Within DFT (PBEsol), neutral antisite silicon on the magnesium sublattice (SiMg) (8-fold site) in Mg5Sr2Si3 (P4mm) (30-atom host supercell) is found to have a DOS within ~0.4 eV of E_F of 0.313 states/eV per atom.

a Zn2Cd3SeTe4(100) slab (Imm2) (8.8 Å thick film) was studied in DFT (PBEsol), where its electron affinity equals 3.81 eV.

The (010) surface of GaO (Immm) (9.9 Å film) was studied in r²SCAN+rVV10, where its computed energy band gap equals 2.63 eV.

Within BEEF-vdW, Zn substituting for C in Ag2CO3 (P21/m) (1 in 6) is found to have a computed largest eigenvalue gap in the neighborhood of the Fermi level of 0.563 eV and a computed HOMO-LUMO gap of 0.000 eV. Measurements on undoped Ag2CO3 (monoclinic, P21/m) find a band gap of 2.5 eV.

Within CHGNet 0.3.0 (machine-learned potential), CuCsF3 (P4/mbm) is found to have a V/N of 17.8 Å³/atom.

Within DFT (r2SCAN), CaBaGe (Pnma) is found to have a V/N of 33.3 Å³/atom.

a magnesium cyanamide(010) slab (Pnma) (6.5 Å thick film) was studied in HISS, where its computed minimum vertical band gap equals 5.629 eV.

Within AM05, a neutral ruthenium vacancy (VRu) in GaFe2Ru (F-43m) (supercell size: 32 atoms, reference: pure elements) (remark: doubtful: it includes the strain energy of another functional's geometry) is found to have a ΔE_f of 1.23 eV.

A boron-for-carbon substitution (B_C) (site 2 of 6) in V2TiTa3C6 (P3m1) (1-in-24 replacement) was studied in hybrid DFT (HSE06) (remark: doubtful: the cells may differ in a second way, such as a distortion that only some of them made, so their differences needn't come from the stated change), where its energy of substitution equals 0.36 eV.

Neutral nitrogen at an interstitial site (N_i) in Ga2Ag2Ca (P4/nmm) (supercell size: 30 atoms, reference: pure elements) was studied in PET-MAD-S 1.6 (machine-learned potential), where its ΔE_f equals 0.42 eV.

Within PET-OMAD-S (machine-learned potential), an ordered Rb0.5K2.5As(11-20) slab (P3m1) (11.5 Å thick film) is found to have a surface energy γ of 0.23 J/m2.

a Sn2PbTe3(010) slab (Immm) (15.9 Å thick film) was studied in rev-vdW-DF2 (remark: doubtful: it includes the strain energy of another functional's geometry), where its surface energy γ equals 0.34 J/m2.

GaMnLa2O6 (R-3) was studied in DFT (r2SCAN), where its mass density equals 6.945 g/cm³, its avg. NN distance r_NN equals 2.068 Å, its lattice constant a equals 5.556 Å, its lattice constant c equals 13.37 Å, its average bond length from Ga to its 6 closest atoms equals 1.975 Å and its average bond length from Mn to its 6 closest atoms equals 1.993 Å.

Lu4Te2SeS (P2/m) was studied in AM05, where its DOS within ~0.4 eV of E_F equals 0.371 states/eV per atom.

Within WC, Zn3Be2SSe4 (Cm) is found to have an electron effective mass m* of 0.16 m₀.

a tellurium(010) slab (P212121) (12.7 Å thick film) was studied in hybrid DFT (HSE06), where its computed minimum vertical band gap equals 1.048 eV. Experimentally, bulk Te (P3121) has a band gap of 0.33 eV (298 K).

NiSr2H5 (I4mm) was studied in DFT (PBEsol), where its V/N equals 12.5 Å³/atom.

an AgAuYMg(110) slab (F-43m) (4.9 Å thick film) was studied in DFT (PBEsol), where its surface energy γ equals 1.07 J/m2.

Within DFT (PBEsol), a (100)-oriented slab of Cu2YbSi2 (approx. thickness 8 Å, Au instead of the outermost Cu) (remark: doubtful) is found to have a DOS within ~0.2 eV of E_F of 1.365 states/eV per atom.

Within DFT (PBEsol), Cu4Ni3Co (R3m) (remark: without LO-TO splitting) is found to have a highest-frequency Γ mode without LO–TO splitting of 294 cm-1.

An iridium-for-nickel substitution (IrNi) in barium nickelate (P63mc) (1-in-6 replacement) was studied in DFT (PBEsol), where its computed largest eigenvalue gap in the neighborhood of the Fermi level equals 0.255 eV and its computed HOMO-LUMO gap equals 0.197 eV.

Within DFT-LDA, the (110) surface of Cu3SbTe4 (Pmn21) (11.1 Å film) is found to have a WF of 5.18 eV.

a Rh3Ir(111) slab (Pm-3m) (8.8 Å thick film) was studied in PET-MAD-S 1.6 (machine-learned potential), where its surface energy γ equals 2.34 J/m2.

The (100) surface of HfZrGa2 (I-4m2) (9.6 Å film) was studied in optB88-vdW (remark: doubtful: it includes the strain energy of another functional's geometry), where its surface energy γ equals 2.13 J/m2.